DFT results

[HSE06-D3(BJ)//r²SCAN+rVV10] Cu2O(100) with 5.6 bridging OH per nm² (a model of copper's native oxide), carrying the product of O-H* + Mo(MeCp)(CO)2(NO) → O-Mo(CO)2(NO)* + MeCpH, reaction Mo(CO)2(NO)* + H2 → Mo(CO)(NO)(H2)* + CO, A = 1.43 nm² per cell (remark: not checked against measurements; a higher saddle may lie on the way; the reference surface relaxed to a lower form; the surface rearranged as it relaxed): transition-state level, with the zero of energy at the separated reactants = 1.10 eV
[transition-state theory on r²SCAN+rVV10] clean (110) surface of tungsten, reaction [C4H10O3P]H* + MoF6 → [C4H10O3P]MoF5* + HF at a full inhibitor layer of butylphosphonic acid (bound by BuPO3H2 → PC4H10O3* + ½ H2; 5.4 per nm²), A = 1.48 nm², P = 10 Pa (remark: not checked against measurements; an unconfirmed saddle; each molecule is taken to wait as the bound ion; its electronic state is in doubt; with estimated vibrations): log10 of the reactive sticking probability at 400 °C = 0.0